Compound & Space group & Case & experiment & Theory & Remark & Result \\
\hline
hexagonal close-packed Ni(0001) & - & 8.0 Å thick layer & Ni (fcc, Fm-3m): mean surface energy 2.27 J/m² (value for 0 K) & LDA & - & surface energy σ 2.41 J/m2 \\
GaAlN$_{2}$ & P3m1, #156 & - & - & PBE+D3 & - & computed bandgap energy 2.87 eV \\
KInTe$_{2}$ & I4/mcm, #140 & Pb replacing In (Pb$_{In}$), 1-in-8 replacement & - & GGA-PBEsol & doubtful & total spin magnetic moment of the cell 0.494 Bohr magnetons; largest atomic spin magnetic moment 0.045 Bohr magnetons \\
ScCl$_{3}$ & - & nanosheet & - & GGA-PBEsol & - & ionization potential 8.20 eV \\
Ga6P5N & Cm & Zn substituting for Ga (site 2 of 4), 1 in 18 & - & r2SCAN+rVV10 & - & substitution energy 0.72 eV \\
rutile (TiO$_{2}$) & - & (101) surface, 5.0 Å thick layer & bulk TiO2 (rutile, P42/mnm): band gap 3.0 eV & GGA-PBEsol & - & computed bandgap energy 2.53 eV \\
Pb3Sn2SeTe4 & I4mm & - & - & PET-OMAD-S (machine-learned potential) & without LO-TO splitting & ω$_{max}$(Γ) 113 cm^-1 \\
In$_{2}$AsP & P$\bar{4}$m2, #115 & neutral Cu interstitial (Cu$_{i}$), vs. pure elements, 32 atoms/cell & - & vdW-DF-cx & doubtful: it includes the strain energy of another functional's geometry & energy of formation 1.95 eV \\
Al2Cu & P2/m & (001) surface, 19.6 Å film & - & GGA-PBEsol & - & DOS within ~0.2 eV of E$_{F}$ 0.335 states/eV per atom \\
NiAl & - & (110)-oriented slab, t ≈ 14 Å, outermost Al atoms replaced with Ge & - & vdW-DF-C09 & - & work function 4.67 eV \\
NaLiAl$_{2}$O$_{4}$(010) & C2/m, #12 & 7.1 Å thick layer & - & r²SCAN & - & electron affinity χ 1.73 eV \\
TaSSe & P2$_{1}$/m, #11 & nanosheet, 5-layer-thick film & - & PBE+D3(BJ) & - & work function 4.89 eV \\
ZrSn2GeO8 & I-4 & - & - & GGA-PBE & - & crystal density 6.483 g/cc; average nearest-neighbour interatomic distance 1.951 Å; lattice constant a 5.037 Å; unit-cell parameter c 10.69 Å; average distance from Zr to its 4 nearest neighbors 2.091 Å; average distance from Sn to its 4 nearest neighbors 2.117 Å \\
Hf$_{2}$Ti$_{2}$VN$_{5}$ & I4mm, #107 & C replacing N (C$_{N}$) (next to 4 Hf and 2 Ti), with 20% carbon & - & LAK & - & DOS within ~0.4 eV of E$_{F}$ 0.482 states/eV per atom \\
Bi2Te3 & R-3m & sheet, 2 layers & - & PBE+D3(BJ) & - & average nearest-neighbour interatomic distance 3.097 Å; thickness d from the bottommost to the topmost atom 17.71 Å; average layer-to-layer distance 10.16 Å \\
Sc$_{2}$InAlN$_{4}$(010) & C2/m, #12 & 7.9 Å thick layer & - & GGA-PBE & - & electron affinity χ 3.38 eV \\